Task: estimate the HSEsol result for ordered Ga0.5Al0.5Sb (space group P-4m2).
Answer: magnetic moment 0.00 μ_B/atom

Q: What does r2SCAN+rVV10 give for the (2 0 1) face of Sc2OSe2 (space group C2/m)?
A: The ionisation energy is 5.44 eV.

Q: What does HSE06 give for Ag2MgSnS4 (space group I-4)?
A: The theoretical direct band gap is 1.93 eV.

Q: What does r2SCAN+U with independent particles and r2SCAN+U's gap give for TiV2O4 (space group Pnma)?
A: The variation of the optical absorption onset with polarisation is 0.10 eV, the IPA optical dielectric constant is 6.17, the absorption coefficient at 589 nm is 16.66 per μm and the photovoltaic efficiency limit for an absorber thickness of 30 nm is 13.2 %.

Task: estimate the r²SCAN result for the (0 1 0) face of AlBS3 (space group Cc).
Answer: surface energy per unit area 0.47 J/m2

Task: estimate the r²SCAN result for CdSbO2Br (space group Cmcm).
Answer: crystal density 6.32 g/cm³, energy above the convex hull of competing phases 63 meV/atom and E_coh per atom 3.37 eV/atom

Q: What does r²SCAN give for SrOs4B4 (space group P42/n)?
A: The crystal density is 12.77 g/cm³, the energy above the convex hull of competing phases is 20 meV/atom, the E_coh per atom is 6.79 eV/atom and the D(EF) is 0.70 per eV per atom.

Q: What does G₀W₀@r2SCAN give for BaCeN2 (space group R-3m) (start: r²SCAN, carriers: electrons)?
A: The smallest principal electron effective mass (G₀W₀) is 0.27 m_0, the largest principal electron effective mass (G₀W₀) is 0.32 m_0, the assured m*_DOS,e (G₀W₀) is 0.68 m_0, the G₀W₀ conduction-band complexity factor is 3.7 and the assured Nv*K* for electrons from one-shot GW is 3.7.

Q: What does HSE06 give for AlMo(BO3)2 (space group R-3)?
A: The magnetic moment is 0.00 μ_B/atom.

Q: What does r²SCAN give for the (0 0 1) face of Nb2V2C3 (space group C2/m)?
A: The surface energy per unit area is 2.38 J/m2.

Experiment gives LaP (Fm-3m) a cohesive energy of 1050 kJ/mol (heats of formation). Experiment gives LaP (cubic, Fm-3m) a density of 5.18 g/cm³.
Q: What does r²SCAN give for LaP (space group P63/mmc)?
A: The crystal density is 5.02 g/cm³, the energy above the convex hull of competing phases is 29 meV/atom and the E_coh per atom is 5.45 eV/atom.

Task: estimate the r²SCAN result for the (1 1 3) face of Sc3MgAl7Ge (space group Pmmm).
Answer: vacuum work function 4.18 eV